{"compound": "BiPdCl6", "space_group": "C2/m", "method": "r2SCAN+rVV10", "number of electrons in occupied 6s states per Bi atom": 2.0, "occupied Bi 6s band center relative to the valence band maximum [eV]": -9.94, "number of electrons in occupied 6p states per Bi atom": 1.8, "number of electrons in occupied 4d states per Pd atom": 8.5, "occupied Pd 4d band center relative to the valence band maximum [eV]": -3.57, "number of electrons in occupied 3p states per Cl atom": 5.4}
{"compound": "Ag2AlGaSr", "space_group": "Imm2, orthorhombic", "method": "r²SCAN", "number of electrons in occupied 3p states per Al atom": 2.5, "barycentre of the filled part of the Al 3p band referenced to the Fermi energy [eV]": -2.60}
{"compound": "AgPbSm", "space_group": "P6_3mc, hexagonal", "method": "r²SCAN", "number of electrons in occupied 6p states per Pb atom": 3.2, "barycentre of the filled part of the Pb 6p band referenced to the Fermi energy [eV]": -2.38}
{"compound": "Ga5La3O14Sn", "space_group": "P321, trigonal", "method": "r²SCAN", "number of electrons in occupied 5d states per La atom": 1.1, "occupied La 5d band center relative to the valence band maximum [eV]": -2.10, "number of electrons in occupied 4f states per La atom": 0.2, "occupied La 4f band center relative to the valence band maximum [eV]": -1.33, "number of electrons in occupied 4s states per Ga atom": 0.5, "occupied Ga 4s band center relative to the valence band maximum [eV]": -4.98}
{"compound": "AuZn2", "space_group": "Cmcm", "method": "r²SCAN", "number of electrons in occupied 5d states per Au atom": 9.8, "barycentre of the filled part of the Au 5d band referenced to the Fermi energy [eV]": -5.46, "number of electrons in occupied 3d states per Zn atom": 10, "barycentre of the filled part of the Zn 3d band referenced to the Fermi energy [eV]": -8.01}
{"compound": "Bi7Br12Ir", "space_group": "R-3m, rhombohedral", "method": "r2SCAN+rVV10", "number of electrons in occupied 6s states per Bi atom": 2.0, "occupied Bi 6s band center relative to the valence band maximum [eV]": -10.68, "number of electrons in occupied 6p states per Bi atom": 2.4, "number of electrons in occupied 5d states per Ir atom": 8.1, "occupied Ir 5d band center relative to the valence band maximum [eV]": -2.49, "number of electrons in occupied 4p states per Br atom": 5.3}
{"compound": "Br3CTh2", "space_group": "C2/m, monoclinic", "method": "r2SCAN+rVV10", "number of electrons in occupied 4p states per Br atom": 5.3, "occupied Br 4p band center relative to the valence band maximum [eV]": -5.51}
{"compound": "rubidium uranate", "space_group": "I4/mmm, tetragonal", "method": "r²SCAN", "number of electrons in occupied 4p states per Rb atom": 5.9, "occupied Rb 4p band center relative to the valence band maximum [eV]": -9.71, "number of electrons in occupied 6d states per U atom": 1.8, "occupied U 6d band center relative to the valence band maximum [eV]": -3.15, "number of electrons in occupied 5f states per U atom": 2.5, "occupied U 5f band center relative to the valence band maximum [eV]": -1.92}
{"compound": "Hf6NiTe2", "space_group": "P-62m, hexagonal", "method": "r²SCAN", "number of electrons in occupied 5p states per Te atom": 4.1, "barycentre of the filled part of the Te 5p band referenced to the Fermi energy [eV]": -5.56}
{"compound": "GaMnRu2", "space_group": "P4/mmm, tetragonal", "method": "r²SCAN", "number of electrons in occupied 4p states per Ga atom": 2.2, "barycentre of the filled part of the Ga 4p band referenced to the Fermi energy [eV]": -3.99}
{"compound": "AgGa4Zn2", "space_group": "P1, triclinic", "method": "r²SCAN", "number of electrons in occupied 4d states per Ag atom": 9.7, "barycentre of the filled part of the Ag 4d band referenced to the Fermi energy [eV]": -5.45, "number of electrons in occupied 3d states per Zn atom": 9.9, "barycentre of the filled part of the Zn 3d band referenced to the Fermi energy [eV]": -7.82, "number of electrons in occupied 4s states per Ga atom": 1.3, "barycentre of the filled part of the Ga 4s band referenced to the Fermi energy [eV]": -5.97}
{"compound": "B6Sc2V", "space_group": "P6/mmm, hexagonal", "method": "r²SCAN", "number of electrons in occupied 3d states per Sc atom": 1.9, "barycentre of the filled part of the Sc 3d band referenced to the Fermi energy [eV]": -3.01, "number of electrons in occupied 3d states per V atom": 3.7, "barycentre of the filled part of the V 3d band referenced to the Fermi energy [eV]": -2.10, "number of electrons in occupied 2p states per B atom": 2.6, "barycentre of the filled part of the B 2p band referenced to the Fermi energy [eV]": -4.19}
{"compound": "BaSi2Sr3", "space_group": "Pmc2_1, orthorhombic", "method": "r²SCAN", "number of electrons in occupied 5p states per Ba atom": 6.0, "occupied Ba 5p band center relative to the valence band maximum [eV]": -13.91, "number of electrons in occupied 3p states per Si atom": 4.4, "occupied Si 3p band center relative to the valence band maximum [eV]": -0.90}
{"compound": "Ni3Sn5Sb", "space_group": "P2/m", "method": "r²SCAN", "number of electrons in occupied 5s states per Sb atom": 1.7, "barycentre of the filled part of the Sb 5s band referenced to the Fermi energy [eV]": -9.44, "number of electrons in occupied 5p states per Sb atom": 3.3, "barycentre of the filled part of the Sb 5p band referenced to the Fermi energy [eV]": -3.33}
{"compound": "Ca2IrO4", "space_group": "Pbca, orthorhombic", "method": "r²SCAN", "number of electrons in occupied 5d states per Ir atom": 6.7, "occupied Ir 5d band center relative to the valence band maximum [eV]": -3.51, "number of electrons in occupied 2p states per O atom": 5.1, "occupied O 2p band center relative to the valence band maximum [eV]": -3.80}
{"compound": "MgPd2Si", "space_group": "Cmcm, orthorhombic", "method": "r²SCAN", "number of electrons in occupied 4d states per Pd atom": 9.4, "barycentre of the filled part of the Pd 4d band referenced to the Fermi energy [eV]": -3.90, "number of electrons in occupied 3p states per Si atom": 3.0, "barycentre of the filled part of the Si 3p band referenced to the Fermi energy [eV]": -4.36}